First-principles data

## monoclinic HfO2 [P21/c], Mn on Hf's site, charge -1, spin 2, about C1 symmetry, nucleus: O with 1 Mn at 1.93 Å and 2 Hf at 2.04 to 2.05 Å, 1.93 Å from the atom with the most spin
DD-PBE0 on HSE06 geometries results
isotropic hyperfine parameter a for ¹⁷O: -0.49 MHz
b(¹⁷O) in A∥ = a + 2b: 2.04 MHz
¹⁷O quadrupole coupling constant: -2.93 MHz
Voronoi spin population of the atom: -0.013 electrons

## amorphous Al2O3 with 7.2 OH per nm², reaction Mo(MeCp)(CO)2(NO) → Mo(MeCp)(CO)(NO)* + CO (Mo(MeCp)(CO)2(NO) = dicarbonyl(methylcyclopentadienyl)(nitrosyl)molybdenum) at a full inhibitor layer of (dimethylamino)trimethylsilane (bound by SiMe3(NMe2) + H* → SiC3H9* + C2H7N; 2.7 per nm²), less one molecule per cell,, 1.11 nm² cell, gas at 10 Pa
transition-state theory on ωB97M-V//r2SCAN+rVV10 results
remark: not checked against measurements; one patch of a glass that a learned potential made; the slab has a lower form; with estimated vibrations
Arrhenius activation energy for desorption of the gaseous product at 250 °C: 0.31 eV
log10(k<sub>des</sub>/s⁻¹) of the gaseous product at 250 °C: 10.9

## the reaction Rh(acac)(cod)(g) + 53/4 O2(g) → Rh(s) + 13 CO2(g) + 7 H2(g) + 5/2 H2O(g), acac: acetylacetonate, cod: 1,5-cyclooctadiene
CCSD(T) with measured sublimation enthalpies results
reaction enthalpy at 298 K: -56.70 eV

## non-crystalline LiAl, melt-quenched
PBEsol results
remark: a learned potential made the glass
D(E<sub>F</sub>): 0.29 states/(eV atom)
energy above the Fd-3m crystal: 0.110 eV/atom

## non-crystalline In–Ga–Zn oxide with [In]:[Ga]:[Zn] = 4:2:3, O atom (bonded to 3 In; 2.37 Å from the defect) at interstitial H (charge +1; as a hydroxyl; nearest metals In at 2.6 Å, In at 2.7 Å, Zn at 2.9 Å, In at 3.2 Å and In at 3.3 Å)
r²SCAN results
remark: not checked against measurements; a learned potential made the glass; without the cell's charged background, about 0.2 eV higher per unit of positive charge; with the core hole its sign may differ
initial-state oxygen 1s core-electron binding energy minus its mean value in the film without defects: 0.28 eV
O 1s binding energy shift without final-state effects, relative to the same atom in the absence of the defect: 0.12 eV

## pseudomorphic Pd/TiC(100) with a clean substrate surface
RPBE results
remark: the same calculation in r2SCAN+rVV10 missed its lab check on wetting; this method wrongly makes the bulk metal magnetic
ΔE per atom for adding monolayer 1 from unstrained bulk metal (< 0 for wetting): 0.05 eV
layer-resolved formation energy per atom, ML 2, relative to unstrained bulk metal: -0.03 eV
layer-resolved formation energy per atom, ML 3, relative to unstrained bulk metal: 0.04 eV
areal energy cost of depositing the first monolayer from the bulk metal (negative if favorable): 0.09 J/m²

## process H<sub>2</sub>O + Si(GeH<sub>3</sub>)<sub>2</sub>(SiH<sub>3</sub>)(SiH<sub>2</sub>OH) → SiH<sub>2</sub>(OH)<sub>2</sub> + SiH(GeH<sub>3</sub>)<sub>2</sub>(SiH<sub>3</sub>) in the aqueous phase, undissociated molecules at 1 mol/L in pure water, no explicit solvent
r2SCAN-D4/SMD//B3LYP-D4 results
remark: checked against only a few measurements
ΔG at 25 °C: -95.9 kJ/mol

## the reaction IrCp(CO)2* + O* → IrCp(CO)* + CO2* on Ir(111)
rev-vdW-DF2 results
remark: this method missed its lab check; only an estimate, as no saddle converged
E<sub>a</sub> relative to separately adsorbed reactants: 0.82 eV

## gas-phase dissociative electron attachment e⁻ + GeMe2 → GeMe⁻ + CH3
B2GP-PLYP-D3(BJ)//ωB97X-D3(BJ) results
remark: not checked against measurements; a structure keeps a stray imaginary mode
thermodynamic threshold (T = 0 K): 1.94 eV

## gas-phase reaction SiEt → Si + Et
r2SCAN-D4//PBE0-D3(BJ) results
bond dissociation enthalpy at 298 K: 258.6 kJ/mol

## elementary step CH<sub>2</sub>C* + * → CH<sub>2</sub>* + C* on Co(0001)
harmonic transition-state theory on RPBE//rev-vdW-DF2 results
log10 of the rate constant of the forward reaction in s⁻¹ at 200 °C: -4.1
log10 of the rate constant of the forward reaction in s⁻¹ at 300 °C: -1.1
log10 of the rate constant of the forward reaction in s⁻¹ at 400 °C: 1.0
log10 k<sub>b</sub> (s⁻¹ per site, unit coverages) at 300 °C: 6.4

## bond-breaking step that turns adsorbed CH<sub>3</sub>CH<sub>2</sub>CH<sub>2</sub>CH into adsorbed CH<sub>3</sub>CH<sub>2</sub>CH<sub>2</sub>C plus hydrogen adatom on Al/Rh-terminated RhAl(110)
harmonic transition-state theory on optB88-vdW//rev-vdW-DF2 results
remark: the same calculation in rev-vdW-DF2 missed its lab check on barriers
log10 of the rate constant of the forward reaction in s⁻¹ at 200 °C: 8.1
log10 of the rate constant of the forward reaction in s⁻¹ at 300 °C: 9.0
log10 of the rate constant of the forward reaction in s⁻¹ at 400 °C: 9.7
log10 k<sub>b</sub> (s⁻¹ per site, unit coverages) at 300 °C: 6.7